HSE predicts that MnRh2Cd4 [P4/mmm] has a density of states within about 0.4 eV of the Fermi level of 0.362 states/eV per atom and a largest spin moment on one atom of 4.554 μB.
r2SCAN+rVV10 predicts that BaTa4C6 [P4/mmm] (+2% uniaxial strain along [110], other dimensions held) has a density of states within about 0.4 eV of the Fermi level of 0.490 states/eV per atom.
GGA-PBEsol predicts that Sb3Te4 [P63/m] has a density of states within about 0.4 eV of the Fermi level of 0.509 states/eV per atom.
GGA-PBEsol gives FeCu12In3 [P4/mmm] (on the lattice of FePt12In3) a density of states within about 0.4 eV of the Fermi level of 0.482 states/eV per atom, a spin polarisation near the Fermi level of -30.17 % and a largest spin moment on one atom of 2.893 μB.
rev-vdW-DF2 gives Mo2TiPtSe8 [P2/m] (at 2 GPa) a density of states within about 0.4 eV of the Fermi level of 0.660 states/eV per atom.
GGA-PBEsol gives Ag7Co2Sn2Sb [P-3m1] (at 12 GPa) a density of states within about 0.4 eV of the Fermi level of 0.626 states/eV per atom, a spin polarisation near the Fermi level of -15.33 % and a largest spin moment on one atom of 0.260 μB.
r²SCAN predicts that Ag8CuSn3 [P3m1] (remark: doubtful) has a density of states within about 0.4 eV of the Fermi level of 0.343 states/eV per atom.
mBEEF predicts that Ru6Pd5Ni [Immm] has a density of states within about 0.4 eV of the Fermi level of 1.303 states/eV per atom.
r²SCAN predicts that Ta2MnPd9 [I4/mmm] (+2.4% uniaxial strain along [100]) (remark: not the ground state) has a density of states within about 0.4 eV of the Fermi level of 0.492 states/eV per atom, a spin polarisation near the Fermi level of 7.17 %, a largest spin moment on one atom of 4.434 μB, an energy relative to the unstrained cell of 6.148 meV/atom and a uniaxial stress, positive in tension of 5.139 GPa.
GGA-PBEsol gives Mg3CdHf4Ni6 [Pm] (on the lattice of Mg3CdHf4Pt6) (remark: doubtful: the average over energy may be far from the value at the Fermi level itself, and can even change the other way) a density of states within about 0.4 eV of the Fermi level of 0.765 states/eV per atom.
GGA-PBEsol predicts that IrCoNi2Al4 [Pmmm] has a density of states within about 0.4 eV of the Fermi level of 0.486 states/eV per atom, a spin polarisation near the Fermi level of -2.22 %, a largest spin moment on one atom of 0.434 μB and an energy relative to the Pmm2 order of 6.512 meV/atom.
DFT-LDA predicts that MoSi7C8 [P3m1] has a density of states within about 0.4 eV of the Fermi level of 0.122 states/eV per atom.
r2SCAN+rVV10 gives SrCa7Ni4 [P1] (+3% biaxial strain in the (100) plane) a density of states within about 0.4 eV of the Fermi level of 0.804 states/eV per atom.
r2SCAN+D3(BJ) gives ZrNb2MoS8 [Imm2] a density of states within about 0.4 eV of the Fermi level of 0.612 states/eV per atom.
HSE gives In3Al5N7P [P3m1] a density of states within about 0.4 eV of the Fermi level of 0.091 states/eV per atom.
HSE06+D3(BJ) gives HfZr3Se6Te2 [P3m1] (at 3 GPa) a density of states within about 0.4 eV of the Fermi level of 0.134 states/eV per atom.
r2SCAN+D3(BJ) predicts that V2Pt2Se5Te3 [P3m1] (no spin) has a density of states within about 0.4 eV of the Fermi level of 0.615 states/eV per atom.
rev-vdW-DF2 predicts that Ir2CoNiSi2 [P3m1] has a density of states within about 0.4 eV of the Fermi level of 0.563 states/eV per atom.
GGA-PBEsol predicts that Zr4HfAlN6 [C2/m] has a density of states within about 0.4 eV of the Fermi level of 0.279 states/eV per atom.
GGA-PBEsol predicts that Pb2Zn2SnSe5 [R3m] has a density of states within about 0.4 eV of the Fermi level of 0.139 states/eV per atom.
GGA-PBEsol gives TiMoGe [Pnma] (at 5 GPa) a density of states within about 0.4 eV of the Fermi level of 0.535 states/eV per atom.
PBEsol+SOC gives Ti4CoCu8Al3 [P4/mmm] a density of states within about 0.4 eV of the Fermi level of 0.788 states/eV per atom, a largest spin moment on one atom of 1.310 μB and a largest orbital moment on one atom, in size of 0.106 μB.
BEEF-vdW gives InSnCu2 [P-3m1] (P-3m1 order with 50% unlike pairs) a density of states within about 0.4 eV of the Fermi level of 0.345 states/eV per atom.
r2SCAN+D3(BJ) predicts that TiSn4 [Cmmm] has a density of states within about 0.4 eV of the Fermi level of 0.507 states/eV per atom, a shear modulus (Hill average) of 38.33 GPa, a Young's modulus (Hill average) of 98.15 GPa, a Poisson's ratio (Hill average) of 0.280, a longitudinal speed of sound in a polycrystal of 4.241 km/s and a transverse speed of sound in a polycrystal of 2.344 km/s.
r²SCAN predicts that Ta2TiSi3C6 [P3m1] (+1% biaxial strain in the (11-20) plane) (remark: doubtful: the average over energy may be far from the value at the Fermi level itself, and can even change the other way) has a density of states within about 0.4 eV of the Fermi level of 0.291 states/eV per atom.
DFT-LDA predicts that CrBiS2 [C2/m] has a density of states within about 0.4 eV of the Fermi level of 0.257 states/eV per atom and a largest spin moment on one atom of 3.143 μB.
revTPSS gives hexagonal Mg2Ni [P6222] a density of states within about 0.4 eV of the Fermi level of 0.495 states/eV per atom.
r²SCAN predicts that NbMoSi [Pnma] has a density of states within about 0.4 eV of the Fermi level of 0.645 states/eV per atom.
TM predicts that LiMgAu8Zn2Ga4 [I4/mmm] has a density of states within about 0.4 eV of the Fermi level of 0.258 states/eV per atom.
GGA-PBEsol predicts that La8Pd2Se2S3O [C2/m] has a density of states within about 0.4 eV of the Fermi level of 0.592 states/eV per atom.
rev-vdW-DF2 gives TaW3Se6Te2 [P-6m2] a density of states within about 0.4 eV of the Fermi level of 0.261 states/eV per atom.
rVV10 gives TiFeN [P4/nmm] (spins parallel) a density of states within about 0.4 eV of the Fermi level of 0.659 states/eV per atom, a spin polarisation near the Fermi level of 2.78 % and a largest spin moment on one atom of 2.010 μB.